Computed values

| formula | space group | system | method | remark | result |
|---|---|---|---|---|---|
| D022 TaAl3 | I4/mmm | Na substituting for Ta, 1 in 9 | r2SCAN-L | doubtful: it includes the strain energy of another functional's geometry | substitutional energy 2.46 eV |
| hexagonal MgCo6SbAs3 | P-6m2 | neutral antimony antisite on the cobalt site (4-fold site), 33 atoms per supercell, pure elements as reference | MACE-MPA-0 (machine-learned potential) | - | defect formation energy 3.02 eV |
| tetragonal Sc2GeSe | P4/mmm | - | TPSS | - | cell volume per atom 20.6 Å³ per atom |
| Mn2CoFe3 | P-3m1 | - | r2SCAN-L | doubtful: it includes the strain energy of another functional's geometry | formation energy from the elements 0.08 eV per atom |
| L10 titanium aluminide | - | magnesium incorporated on the aluminum sublattice, doped with 12.5% magnesium | HSE12s | - | average DOS within approximately ±0.4 eV of the Fermi level 0.643 states/eV per atom |
| monoclinic Al6N2P3As | Cm | neutral lithium in an interstitial position, 36 atoms per supercell, pure elements as reference | GGA-PBEsol | - | defect formation energy 0.24 eV |
| monoclinic MgBeGe2P4 | C2 | - | GW (G0W0@r2SCAN) | - | median optical excitation energy 5.384 eV |
| orthorhombic FeCo6Ni2 | Immm | - | EAM (force field) | - | cell volume per atom 11.1 Å³ per atom |
| orthorhombic Pd3Bi(100) surface | Pmma | 16.4 Å thick film | HSE | doubtful: it includes the strain energy of another functional's geometry | surface energy γ 0.92 J/m2 |
| orthorhombic Ga5AlAs2Sb4 | Pmm2 | neutral arsenic antisite on the gallium site (site 1 of 5), 24 atoms per supercell, pure elements as reference | SevenNet-0 (machine-learned potential) | - | defect formation energy 1.10 eV |
| hexagonal SnSSe | P6_3mc | neutral tin antisite on the selenium site, cell size N_atoms = 24 | HSE06+D3(BJ) | doubtful: a label or description may not fit the structure that was computed | calculated occupied-unoccupied gap 0.000 eV |
| tetragonal Ba8Mg | I4/mmm | - | GGA-PBEsol | - | average DOS within approximately ±0.2 eV of the Fermi level 1.327 states/eV per atom |
| rhombohedral Rb4SSe | R-3m | - | HSE | - | formation energy from the elements -1.12 eV per atom |
| SrCaSi | F-43m | (110) surface, 12.9 Å film | PBEsol+D3(BJ) | doubtful: it includes the strain energy of another functional's geometry | surface energy γ 0.86 J/m2 |
| Mg2MnI6 | - | neutral manganese monovacancy in a sheet, cell size N_atoms = 36 | HISS | - | calculated width of the largest electronic gap close to E_F 4.339 eV; calculated occupied-unoccupied gap 0.123 eV; total magnetization of the cell 13 μB; maximum site-projected spin moment 4.698 μB |
| NaC | Immm | (010) surface, 10.8 Å film | r²SCAN | - | conduction band minimum below the vacuum level 1.79 eV |
| tetragonal Mg2In9Sn | P4/mmm | copper incorporated on the magnesium sublattice, substituted fraction x = 1/4 | GGA-PBEsol | - | average DOS within approximately ±0.4 eV of the Fermi level 0.433 states/eV per atom |
| orthorhombic Y2CrFe3Co2C2 | Fmmm | - | PET-OMat-S (machine-learned potential) | - | formation energy from the elements -0.03 eV per atom |
| Y2CuTe | P21/m | Co substituting for Cu, 1 in 8 | r²SCAN | - | unit-cell parameter a 4.092 Å; b-axis length 4.371 Å; cell parameter along the c axis 11.59 Å; doped-site bond distance d_avg, averaged over the 9 nearest neighbours 2.833 Å; relative change in mean atomic volume -0.150 % |
| orthorhombic copper germanate | - | niobium incorporated on the germanium sublattice, substituted fraction x = 1/6 | r²SCAN | not the ground state | total magnetization of the cell 5 μB; maximum site-projected spin moment 0.646 μB |
| tetragonal Ti2CrZn | P4/mmm | - | GGA-PBEsol | - | bulk elastic modulus 143 GPa |
| CdZnS2 | Pmn21 | (100) surface, 3.9 Å film | HSE | - | ⟨d_NN⟩ 2.311 Å; separation of the film's two opposite outermost atomic planes 2.420 Å; shortest interatomic distance d_min 2.261 Å |
| AuCu4Sn | F-43m | neutral Au vacancy, 24-atom cell | HSEsol | - | average DOS within approximately ±0.4 eV of the Fermi level 0.312 states/eV per atom |
| orthorhombic PtPd2Al | Fmmm | neutral aluminum antisite on the palladium site (12-fold site), cell size N_atoms = 32 | r²SCAN | - | average DOS within approximately ±0.4 eV of the Fermi level 0.433 states/eV per atom |
| monoclinic Y4SiPTe2 | P2/m | indium incorporated on the silicon sublattice, substituted fraction x = 1/4 | GGA-PBEsol | - | average DOS within approximately ±0.4 eV of the Fermi level 0.323 states/eV per atom |
| MgGa2 | - | slab cut parallel to the (0001) plane, about 10 Å thick, with indium in place of the outermost gallium | GGA-PBEsol | - | workfunction 4.11 eV |
| orthorhombic Ta5Nb3N8 | Amm2 | - | r²SCAN | - | cell volume per atom 10.6 Å³ per atom |
| orthorhombic Hf2TaNbO8 | Cmm2 | - | HSE | - | average DOS within approximately ±0.4 eV of the Fermi level 0.427 states/eV per atom |
| tetragonal SmNi2Ge2(100) surface | I4/mmm | 4.1 Å thick film | GGA-PBEsol | - | net spin moment 1.16 μB per atom |
| La9Ga4 | I4/m | - | GGA-PBEsol | - | average DOS within approximately ±0.4 eV of the Fermi level 1.082 states/eV per atom; polycrystalline shear modulus in the Voigt-Reuss-Hill approximation 16.57 GPa; modulus of elasticity (Hill average) 43.98 GPa; c11 63.67 GPa; c12 46.36 GPa; c13 33.25 GPa |
| tetragonal CrMn2Ni | P4/mmm | - | PET-OMat-S (machine-learned potential) | - | lowest q = 0 optical phonon frequency ν_opt (minus sign if imaginary) 164.1 cm^-1 |
| trigonal SrVZnF6 | P312 | neutral fluorine monovacancy, cell size N_atoms = 27 | BLYP | - | total magnetization of the cell 8 μB; maximum site-projected spin moment 2.518 μB |